Computed values

formula & system & functional & remark & result \\
\hline
melt-quenched amorphous Zr$_{18.18}$Al$_{18.18}$O$_{63.64}$ (at.%) & H substituting for O (H$_{O}$) & HSE06 & this method missed its lab check; a learned potential made the glass; only 2 of 6 sites gave a value & σ of the vertical level E − E$_V$ over sites, q = -1 → 0 1.13 eV \\
melt-quenched amorphous In$_{40}$O$_{60}$ (at.%) & Mo substituting for In (Mo$_{In}$) & HSE06 & this method missed its lab check; a learned potential made the glass & σ of the vertical level E − E$_V$ over sites, q = +2 → +3 0.12 eV; σ of the vertical level E − E$_V$ over sites, q = +1 → +2 0.26 eV \\
melt-quenched amorphous Nb$_{28.57}$O$_{71.43}$ (at.%) & holes trapped by the film itself & HSE06 & this method missed its lab check; a learned potential made the glass & σ of the vertical level E − E$_V$ over sites, q = +1 → 0 0.35 eV \\
melt-quenched amorphous Al$_{40}$O$_{60}$ (at.%) & Os substituting for Al (Os$_{Al}$) & HSE06 & this method missed its lab check; a learned potential made the glass & σ of the vertical level E − E$_V$ over sites, q = +3 → +2 0.44 eV; σ of the vertical level E − E$_V$ over sites, q = +2 → +1 0.31 eV; σ of the vertical level E − E$_V$ over sites, q = +1 → +2 0.34 eV; σ of the vertical level E − E$_V$ over sites, q = +1 → 0 0.19 eV; σ of the vertical level E − E$_V$ over sites, q = 0 → +1 0.42 eV; σ of the vertical level E − E$_V$ over sites, q = -1 → 0 0.55 eV \\
amorphous Si2N2O & Gd on Si's site & HSE06 & this method missed its lab check in oxides; a learned potential made the glass & σ of the vertical level E − E$_V$ over sites, q = 0 → -1 0.09 eV \\
melt-quenched amorphous Ge$_{33.33}$O$_{66.67}$ (at.%) & As substituting for Ge (As$_{Ge}$) & HSE06 & this method missed its lab check; a learned potential made the glass & σ of the vertical level E − E$_V$ over sites, q = 0 → +1 0.46 eV; σ of the vertical level E − E$_V$ over sites, q = -1 → 0 0.63 eV \\
melt-quenched amorphous Ta$_{28.57}$O$_{71.43}$ (at.%) & Pd substituting for Ta (Pd$_{Ta}$) & HSE06 & this method missed its lab check; a learned potential made the glass & σ of the vertical level E − E$_V$ over sites, q = -4 → -3 0.47 eV \\
melt-quenched amorphous Y$_{40}$O$_{60}$ (at.%) & Zn substituting for Y (Zn$_{Y}$) & HSE06 & this method missed its lab check; a learned potential made the glass & σ of the vertical level E − E$_V$ over sites, q = 0 → -1 0.33 eV \\